DFT results

With r2SCAN with a full core hole, we obtain for an O atom (of a hydroxyl; neighbours Ga at 1.89 Å (which has 4 O), Zn at 2.02 Å (4 O); H at 0.973 Å; 0.97 Å from the defect) at interstitial H (charge +1; as a hydroxyl; nearest metals Ga at 2.4 Å, Zn at 2.5 Å, Ga at 2.7 Å, Ga at 3.4 Å and Zn at 3.5 Å) in a-InGaZnO4 at a low density of 5.24 g/cm³ (remark: such values missed their lab check; a learned potential made the glass) an O K-edge XAS onset shift vs. the same atom in the defect-free structure of 1.29 eV and an O K-edge XAS centroid shift vs. the same atom in the defect-free structure of 0.46 eV.